Q: What does LAK give for ordered Al0.5Ga0.5P0.75As0.25 in Fmm2?
A: The atomic volume is 21.6 Å3/atom.

Q: What does r2SCAN give for Ba3SrHf2Se4S4 in P1?
A: The ε(0) is 10.3.

Q: What does BEEF-vdW give for HSbS2 in C2/m (+2.4% biaxial strain in the (010) plane)?
A: The atomic volume is 25.2 Å3/atom.

Task: estimate the r2SCAN result for LiBaAlBi2 in I-4m2.
Answer: atomic volume 29.9 Å3/atom

Task: estimate the HSE06 result for BaAu in P63/mmc.
Answer: incompressibility 33 GPa

Task: estimate the PBEsol result for ZrMo5 in Cmmm.
Answer: longitudinal wave velocity of the polycrystalline aggregate 6.119 km/s, isotropic aggregate VS 3.162 km/s and Debye temperature from elastic wave velocities 417.6 K

Q: What does r2SCAN give for FePt2Pd in P4/mmm (remark: not the ground state)?
A: The wavenumber of the lowest-lying optical phonon at the Brillouin zone centre (negative if imaginary) is 72.62 cm⁻¹.

Task: estimate the vdW-DF2 result for NaScO2 in R3m.
Answer: calculated min. direct gap 4.394 eV

Q: What does PBEsol give for BaZn2Ge2 in Fmmm (remark: doubtful: it relaxed to a cell whose proportions differ from the given one's by over 8%)?
A: The ρ(300 K) is 39.1 uOhm cm.

Q: What does r2SCAN give for ordered Cd0.25Zn0.75S0.5Se0.5 in R3m?
A: The electron effective mass is 0.15 mₑ.

Task: estimate the DD-PBE0 result for Hf2CN4 in P-3m1 (under uniaxial strain of +2% in the [0001] direction).
Answer: calculated band gap Eg 3.53 eV

Q: What does LDA give for ordered SnS1.5Se0.5 in Ima2?
A: The calculated band gap Eg is 0.55 eV.

Task: estimate the BEEF-vdW result for Ga5NAs4 in R3m.
Answer: formation enthalpy -0.17 eV per atom

Q: What does r2SCAN+SOC give for Sc4Au3In in R-3m (+2% (10-10) biaxial strain)?
A: The DOS within ~0.2 eV of EF is 0.681 states/eV per atom, the total energy per atom referenced to zero strain is 7.449 meV atom⁻¹ and the direction-averaged in-plane stress σip (positive for tension) is 2.869 GPa.

Q: What does PBEsol give for AgIn2PS2 in I-4m2?
A: The incompressibility is 64 GPa.

Q: What does PBEsol give for RhPd in R-3m?
A: The atomic volume is 14.0 Å3/atom.

Task: estimate the OFR2 result for Zr2AuAs4 in P-4m2 (lattice parameters set to Zr2CuAs4 values).
Answer: DOS within ~0.2 eV of EF 0.256 states/eV per atom

Task: estimate the mBJ result for LiAg2SbS4 in I-4.
Answer: calculated band gap Eg 1.68 eV

Q: What does HSE06 give for BaIn4Ge2Si in P4/mmm?
A: The DOS within ~0.2 eV of EF is 0.347 states/eV per atom.

Task: estimate the r2SCAN result for MgZnSeTe in R3m (-0.8% biaxial strain in the (0001) plane).
Answer: atomic volume 27.3 Å3/atom

Task: estimate the optB86b-vdW result for zinc blende cadmium selenide (under uniaxial strain of +1.5% in the [110] direction) (remark: without LO-TO splitting).
Answer: highest-frequency Γ mode without LO–TO splitting 163 cm⁻¹
Measurements on unstrained CdSe (zincblende, F-43m) find a zone-centre TO phonon of 169 cm⁻¹ (300 K).

Task: estimate the GW (G0W0 from PBEsol) result for MgCd2Se2Te in Cm.
Answer: calculated band gap Eg 1.82 eV

Q: What does r2SCAN give for Ba2CuAgO3 in Cm?
A: The ε(0) is 10.4.

Task: estimate the r2SCAN result for CdSc2Ag in P4/mmm (lattice parameters set to CdY2Ag values) (remark: without LO-TO splitting).
Answer: highest-frequency Γ mode without LO–TO splitting 148 cm⁻¹